First-principles data

Q: What does r²SCAN give for a neutral Ga-on-Sb antisite (site 1 of 2) in Ga7As5Sb2 (P1) (28-atom cell, from the pure elements) (remark: doubtful)?
A: The defect formation energy is 1.37 eV.

Task: estimate the SG4 result for the W$_{Nb}$ defect (next to 2 Au and 12 Nb) in Nb$_3$Au$_2$ (I4/mmm) (3.7% W).
Answer: density of states within about 0.4 eV of the Fermi level 0.644 states/eV per atom

Q: What does PBEsol+DMFT give for a slab model of the (001) surface of Rh$_2$Ni$_3$ (about 13 Å thick ({110} on the underlying cubic axes), with Co for the outermost Ni)?
A: The calculated band gap is 0.00 eV.

Q: What does r²SCAN give for the V$_{Al}$[0] defect in YbAl$_3$B$_4$O$_{12}$ (R32) (40-atom cell) (remark: 4f levels left out; 4f moments left out)?
A: The net spin moment of the cell is 3 μB and the largest spin moment on one atom is 0.413 μB.

Q: What does HSE06 give for Y$_2$ScGaN$_4$ (010) (C2/m) (6.5 Å film)?
A: The calculated band gap is 2.04 eV.

Q: What does PBEsol give for a slab model of the (10-10) surface of Sc$_3$RhAl$_3$Sn$_2$ (about 12 Å thick (on the ordered crystal's own axes), with Er for the outermost Sc)?
A: The density of states within about 0.2 eV of the Fermi level is 1.271 states/eV per atom, the spin polarisation near the Fermi level is -57.15 % and the largest spin moment on one atom is 2.462 μB.

Q: What does LDA give for the V$_{Sc}$[0] defect (site 2 of 2) in Sc$_3$Ga$_2$Al$_3$P$_8$ (Cmm2) (32-atom cell) (remark: doubtful: the cell, or its vacuum, may be too small for this result)?
A: The net spin moment of the cell is 0.333 μB and the largest spin moment on one atom is 0.045 μB.

Task: estimate the GAM result for Sc substituting for Co in Co (Fm-3m) (1 in 27).
Answer: density of states within about 0.4 eV of the Fermi level 1.118 states/eV per atom, spin polarisation near the Fermi level -76.15 % and largest spin moment on one atom 1.890 μB

Q: What does HSE06 give for MgRuRhSi (110) (F-43m) (8.4 Å film)?
A: The work function is 4.22 eV.

Task: estimate the HSE06 result for Pb$_2$Sn$_2$SeTe$_3$ (C2/m) (remark: doubtful).
Answer: hole mass (harmonic mean over directions) 0.089 m_e

Q: What does HSEsol give for EuRh$_2$Ge$_2$ (100) (I4/mmm) (4.1 Å film)?
A: The calculated band gap is 0.00 eV.

Task: estimate the r2SCAN+D3(BJ)-ATM result for La substituting for Sr in SrSiO3 (Pm-3m) (1 in 8) (remark: doubtful).
Answer: net spin moment of the cell 0.407 μB and largest spin moment on one atom 0.025 μB